At the RPBE + harmonic transition-state theory on rescaled rev-vdW-DF2 geometries and vibrations level, indiffusion of atomic chlorine at the aluminum/ruthenium-terminated RuAl(110) surface (θ = 1.3 Cl atoms nm⁻², penetration from the preferred surface site to the preferred site 2.15–4.3 Å deep) (remark: not checked against measurements; the saddle leads to a state with a displaced host atom) shows a log10 of the rate constant in s⁻¹ (200 °C) of -60.1, a log10 of the rate constant in s⁻¹ (300 °C) of -47.5 and a log10 of the rate constant in s⁻¹ (400 °C) of -38.7.

According to HSE06-D3(BJ) on r2SCAN+rVV10 geometries, a bilayer of boron phosphide on WSSe (Se-W-S from the bottom) midway between AbA Ba and AbA Cb stacking (stacking listed bottom to top, anions in uppercase, layers strained to a common in-plane lattice constant) (remark: not checked against measurements) has an electrostatic potential step (vacuum above minus below) of -646.9 mV.

At the r2SCAN+rVV10 level, the band of the Hf-N stretch of N bonded to two C and Hf (mixed with the skeletal bend at N bonded to two C and Hf; the lower in wavenumber of 2 such; one mode per cell) at the reacting site before the step O-H* + O-Hf(C5H5)(NMe2)2* → (O)2Hf(C5H5)(NMe2)* + HNMe2 (earlier: HfCp(NMe2)3 binds at O-H and loses NMe2 as HNMe2) on amorphous SiO2 with 4.1 OH per nm² (1.5 nm² cell) (remark: one small patch, and a learned potential made the glass) shows a share of the named motion in the band of 46 %.

According to r2SCAN, a Ga atom (with a share of the trapped electrons; neighbours O at 1.87, 1.95 and 1.97 Å; nearest metal In at 2.65 Å; 1.81 Å from the defect) at an O vacancy holding one H (charge -1; as H on metal; the missing O was bonded to 2 In and 1 Ga; nearest metals In at 1.6 Å, Ga at 1.8 Å, In at 2.2 Å, In at 3.5 Å and In at 3.5 Å) in amorphous In-Ga-O with In:Ga = 2:1 (remark: such values missed their lab check; a learned potential made the glass; it may ionize in a larger cell; metals trap two of the electrons, and in HSE06 such forms are almost never as stable as charge +1) has a quadrupole coupling C_Q of ⁷¹Ga of 17.8 MHz and a field-gradient asymmetry η of 0.24.

According to r2SCAN on HSE06 geometries, Au on Mg's site in MgO [Fm-3m] (charge +2, spin 1/2, about D4h symmetry, nucleus: O with 5 Mg at 2.08 to 2.13 Å and 1 Au at 2.21 Å, 2.21 Å from the atom with the most spin, mean of 2 alike) (remark: in a test radical the isotropic part was over 25% off the all-electron value) has an isotropic ¹⁷O hyperfine coupling a of -87.3 MHz and an axial ¹⁷O hyperfine coupling b (A∥ = a + 2b) of -39.1 MHz.

At the LDA level, Li-Ta co-doped wurtzite AlN with 8.33% Li and 8.33% Ta on the cation sites (zero pressure, single Al40Li4Ta4N48 SQS realization, uniform (no nucleation or domain walls) switching through the layered hexagonal structure) (remark: not checked against measurements) shows a switching barrier of 49.8 meV per formula unit, an energy of the reversed state relative to the start, with the dopants left in place of -8.4 meV per formula unit and a spontaneous polarization (half the charge switched along c) of 118.8 μC/cm².

According to PBEsol ΔSCF on r2SCAN+rVV10 geometries, a Si atom (bonded to 2 H and 2 N) of intact adsorbed SiH2(NEt2)2 on pristine Ir(111) (coverage = 0.63/nm2) (remark: not checked against measurements; at best metastable, as a reacted form is lower; a charge-transfer final state, so the main line may lie higher) has a core-level Si 2p3/2 binding-energy shift (relative to Si bonded to 2 H and 2 N in gaseous SiH2(NEt2)2, after adding the adsorbate-free surface's work function) of 0.26 eV.

According to DD-r2SCAN, the (C_O + Ga_i) complex in beta-gallia (most favourable atomic arrangement for each defect charge) (remark: not checked against measurements) has a relaxation volume (charge +3, Fermi level at the valence band top) of 20.6 Å³, a relaxation volume (charge +3, Fermi level at the conduction band bottom) of 42.1 Å³, a slope of the formation energy with tensile biaxial strain in the (001) plane (charge +3, Fermi level at the valence band top) of -450 meV/% and a slope of the formation energy with tensile strain under uniaxial stress along [100] (charge +3, Fermi level at the valence band top) of -162 meV/%.

At the r2SCAN+rVV10 level, the reaction O-H* + ZnEt2 → O-ZnEt* + C2H6 (first ligand exchange) on TiN(111) terminated by a full O layer occupying the next N lattice sites, with one O in three bearing H (in-plane supercell area 0.93 nm²) shows a zero-point correction to the activation barrier (from the adsorbed state) of -0.12 eV, a zero-point correction to the transition-state energy (relative to the separated reactants) of -0.11 eV, a zero-point correction to the adsorption energy before reaction of 0.01 eV and a zero-point correction to the reaction energy (from the separated reactants to the separated products) of -0.02 eV.

According to TASK on r2SCAN+rVV10 geometries, the W/o-ZrO2/W stack in short circuit ((001)-oriented Pca2_1 film, (110)-oriented metal) (8 cation planes thick, bcc W strained to fit the film, abrupt single-domain model, polarization counted from cubic fluorite, with 1/2 O removed and 1/2 N added for each outermost cation at its top interface, at the bottom electrode) (remark: the same calculation in r2SCAN+rVV10 missed its lab check; includes any change in the interface's bonding) has a change in the electron barrier on polarization switching (pointing away from the electrode minus toward it) of -0.40 eV.

At the PBEsol level, the polar Pca2₁ phase of HfO2 with 3.12 cat.% Y and H on 1.56% of anion sites (zero external stress, single Hf31YO63H SQS cell, concerted ferroelectric switching by O migration across the cation layers via Pbcm) (remark: not checked against measurements) shows a switching barrier of 166.3 meV per formula unit, an energy of the reversed state relative to the start, with the dopants left in place of -0.1 meV per formula unit and a spontaneous polarization (half the charge switched along c) of 67.2 μC/cm².

According to rev-vdW-DF2//r2SCAN+rVV10, the reaction H(surface) + HCl(g) → Cl(surface) + H2(g) on 4H-SiC(0001) with each top Si singly capped by H, 1.0 H per nm² of which are replaced by Cl (0.98 nm² slab cell) (remark: r2SCAN+rVV10 missed its lab check on metals; on the hexagonally stacked one of this polytype's two terraces) has a mean reaction energy (from zero up to this coverage) of -0.95 eV.

At the r2SCAN ΔSCF on r2SCAN+rVV10 geometries level, a C atom (bonded to 3 H and As; one of 3 alike) of intact adsorbed AsMe3 on bare Cu(111) (coverage 1.14 per nm²) (remark: not checked against measurements; the hole is probably overscreened in this small cell) shows a core-level C 1s binding-energy shift (relative to C bonded to 3 H and As in gaseous AsMe3, after adding the adsorbate-free surface's work function) of -0.49 eV and a final-state (screening) part of the C 1s shift (relative to C bonded to 3 H and As in gaseous AsMe3, after adding the adsorbate-free surface's work function) of -2.05 eV.

According to LAK + Landauer transport, H at the symmetric Σ5 (310)[001] tilt GB in W (bcc) (interstitial solute, 1.26×10¹⁴ atoms/cm²) (remark: the same calculation in r2SCAN missed its lab check on pure metals' clean boundaries; may not be converged) has a specific resistance added to the clean boundary's of 0 fΩ m², a specific resistance of 1.28 fΩ m², a mean electron reflection probability of 49.6 % and a Landauer conductance per area of 0.3859 ×10¹⁵ S/m².

According to G0W0@ωB97X-D3(BJ)//ωB97X-D3(BJ), gaseous Au(PH3) (name: (phosphine)gold) (remark: not checked against measurements) has a binding energy of occupied level 7 (counted from the highest, with levels of like energy grouped) of 13.8 eV, a binding energy of occupied level 8 (counted from the highest, with levels of like energy grouped) of 14.9 eV and a binding energy of occupied level 9 (counted from the highest, with levels of like energy grouped) of 22.1 eV.

At the r2SCAN+rVV10 level, layered hexagonal (held flat) AlN with Ca on 8.33% of the cation sites and Ti on 8.33% of the cation sites (clamped to the wurtzite phase's (0001) plane at +2% biaxial strain, one quasi-random Al40Ca4Ti4N48 cell) shows a volume per cation site of 19.93 Å³, a c/a ratio of 1.349 and a mean in-plane stress (positive if tensile) of -17.3 GPa.

According to PBE0-D3(BJ)/SMD//B3LYP-D4, the aqueous oxidation of the Si-H bond of Si(OSiH3)2(SiH3)-H (a cluster model of silicon's native oxide) by H2O2 with F⁻ (3 further explicit waters, etchant at 1 mol/L, its parts already together, multistep oxidation) (remark: this method missed its lab check) has a Gibbs energy barrier at 25 °C (largest rise from the reactants or any minimum reached first) of 76.1 kJ/mol and a log10 of the Eyring rate per bond in s⁻¹ (25 °C, 1 mol/L of preassociated etchant) of -0.5.

According to r2SCAN, a substrate-free layer, 1.1 nm thick, parallel to the (110) plane of Al3 Os2 [I4/mmm, no. 139] (5-layer slab) (remark: this method missed its lab check on elements' work functions) has a work function of 4.84 eV.

According to r2SCAN ΔSCF, Ti on Zr's site next to interstitial O in monoclinic ZrO2 [P21/c] (charge +2, atom: O with 2 O at 1.46 to 1.48 Å, 1 Ti at 2.22 Å and 1 Zr at 2.69 Å, part of the defect) (remark: such values missed their lab check; less sure, as charge may have moved towards the hole) has a core-level O 1s binding-energy shift (relative to the mean over O's sites in the perfect crystal) of 5.53 eV and a final-state (screening) part of the O 1s shift (relative to the mean over O's sites in the perfect crystal) of -0.28 eV.

At the HSE06 level, Hf on Ga's site in zinc-blende GaP [F-43m] (charge 0, spin 1/2, about D2 symmetry, nucleus: Ga with 4 P at 2.35 to 2.36 Å, 3.9 Å from the atom with the most spin, mean of 4 alike, the higher in isotropic coupling's size of 2 such) (remark: the isotropic part lacks core polarization) shows an isotropic ⁶⁹Ga hyperfine coupling a of 99.4 MHz and an axial ⁶⁹Ga hyperfine coupling b (A∥ = a + 2b) of 1.97 MHz.

At the r2SCAN level, Ga on Si's site next to Se on Si's site in diamond cubic Si [Fd-3m] (in its lowest form at each charge) shows a transition level above valence band (+1/0) of 0.61 eV, a pressure coefficient of the transition level's height above the valence band (+1/0) of -6 meV/GPa and a pressure coefficient of the transition level's depth below the conduction band (+1/0) of -11 meV/GPa.

At the HSE06 on r2SCAN geometries level, a Ga atom (bonded to 4 O; 3.53 Å from the defect) at an O vacancy with one H 2.2 Å away (charge -1; as H on metal; the missing O was bonded to 3 Ga; the metals nearest to the vacant site are Ga at 1.6 Å, Ga at 1.6 Å, Ga at 2.5 Å, Ga at 3.2 Å and Ga at 3.3 Å) in amorphous In-Ga-Zn oxide (In:Ga:Zn = 1:3:2) (remark: such values missed their lab check; a learned potential made the glass; metals trap two of the electrons, and in HSE06 such forms are almost never as stable as charge +1) shows a quadrupole coupling C_Q of ⁷¹Ga of 17.9 MHz.

According to DD-r2SCAN, the (C_Al + Ca_Al) complex in alpha-aluminium oxide (most favourable atomic arrangement for each defect charge) (remark: not checked against measurements) has a transition level above valence band (0/-1) of 6.19 eV, a pressure coefficient of the transition level's height above the valence band (0/-1) of 8 meV/GPa and a pressure coefficient of the transition level's depth below the conduction band (0/-1) of 42 meV/GPa.

According to r2SCAN, S substituting for Cu at the metastable form of the coincidence interface of Al-terminated θ-CuAl2(001) with N-terminated WC-type TaN(0001) (one solute atom per 1.08 nm², matched at 3:15 surface cells, rotated by 15°, TaN strained by 0.1% and -3.7%) (remark: not checked against measurements; an idealized interface, with no sites tried inside the TaN; the clean interface may be only metastable; a lower structure may exist; the solute relaxes over 1 Å off that site) has a segregation energy from its most stable form, off the lattice sites beside an empty Cu site, in bulk CuAl2 (negative if bound) (most stable site) of -1.73 eV.

According to HSE06 on r2SCAN geometries, an O atom (bonded to 3 Zn; to 1 In and 2 Zn without the defect; 2.44 Å from the defect) at an O vacancy (charge +2; the missing O was bonded to 1 In, 1 Ga and 2 Zn; nearest metals Ga at 2.2 Å, Zn at 2.2 Å, Zn at 2.3 Å, In at 2.5 Å and Zn at 2.9 Å) in non-crystalline In–Ga–Zn oxide with [In]:[Ga]:[Zn] = 1:3:6 (remark: such values missed their lab check; a learned potential made the glass) has a quadrupole coupling C_Q of ¹⁷O of 3.14 MHz.

At the HSE06 level, the (Al_Hf + N_O) complex in polar orthorhombic hafnium dioxide [Pca21, no. 29] (charge -1, spin 1/2, on the O site with 3 Hf at a mean 2.10 Å, about C1 symmetry, nucleus: O with 1 Al at 1.99 Å and 2 Hf at 2.01 to 2.12 Å, 2.63 Å from the atom with the most spin) (remark: the electron may be partly the host's own; the sign means little, as η is near 1) shows a quadrupole coupling eQVzz/h of ¹⁷O of 1.71 MHz and a field-gradient asymmetry η of 0.99.

According to G0W0@ωB97X-D3(BJ)//ωB97X-D3(BJ), gaseous SiEt2Cl2 (name: dichlorodiethylsilane) (remark: not checked against measurements) has a binding energy of occupied level 14 (counted from the highest, with levels of like energy grouped) of 20.5 eV, a binding energy of occupied level 15 (counted from the highest, with levels of like energy grouped) of 21.1 eV, a binding energy of occupied level 16 (counted from the highest, with levels of like energy grouped) of 24.4 eV, a binding energy of occupied level 17 (counted from the highest, with levels of like energy grouped) of 24.9 eV and a binding energy of occupied level 18 (counted from the highest, with levels of like energy grouped) of 25.6 eV.

According to LAK on r2SCAN geometries, an In atom (bonded to 6 O; 3.47 Å from the defect) at an O vacancy holding one H (charge -1; as H on metal; the missing O was bonded to 1 In and 3 Zn; nearest metals Zn at 1.7 Å, Zn at 1.9 Å, In at 2.1 Å, Zn at 2.6 Å and Zn at 2.9 Å) in amorphous In-Zn-O with In:Zn = 1:5 (remark: such values missed their lab check, which had only other elements; a learned potential made the glass; it may ionize in a larger cell; metals trap two of the electrons, and in HSE06 such forms are almost never as stable as charge +1) has a quadrupole coupling C_Q of ¹¹⁵In of 209 MHz.

According to PBEsol on HSE06 geometries, the (Al_C + C_i) complex in carbon (C) [Fd-3m, no. 227] (charge -2, spin 1/2, about Cs symmetry, nucleus: C with 3 C at 1.32 to 1.40 Å, part of the defect and with the most spin) has an isotropic ¹³C hyperfine coupling a of 48.3 MHz, an axial ¹³C hyperfine coupling b (A∥ = a + 2b) of 70.8 MHz and a net spin on the atom (in its Voronoi cell) of 0.593 electrons.

At the DD-PBE0 on HSE06 geometries level, Re on Al's site in wurtzite AlN [P63mc] (charge -1, spin 5/2, about C3v symmetry, nucleus: Al with 4 N at 1.85 to 1.90 Å, 3.02 Å from the atom with the most spin, mean of 9 alike) shows a quadrupole coupling eQVzz/h of ²⁷Al of -3.83 MHz and a net spin on the atom (in its Voronoi cell) of 0.043 electrons.

At the r2SCAN+rVV10 on rev-vdW-DF2 geometries level, an ordered monolayer of the phosphonic acid C7H9O3P (R-PO(OH)2 → RPO3H* + ½ H2, R = benzyl) on pristine Rh(111) (coverage 4.6 molecules nm⁻², 2 per surface cell) (remark: not checked against measurements) shows a reaction energy per molecule (from the uncoated surface and the gas, negative if favourable) of -2.03 eV and a work function of the uncoated surface of 5.25 eV.

According to r2SCAN+rVV10//rev-vdW-DF2, HCOOH* → HCOO* + H* on Ru(0001) with 1.3 nm⁻² of preadsorbed 1,3-cyclohexadiene (1.59 nm² cell, chd: 1,3-cyclohexadiene) (remark: the same calculation in rev-vdW-DF2 missed its lab check on clean surfaces' barriers; the search may have missed a lower arrangement of the layer) has an activation barrier from the adsorbed reactant of 0.17 eV and a reverse activation barrier from the separately adsorbed products of 1.54 eV.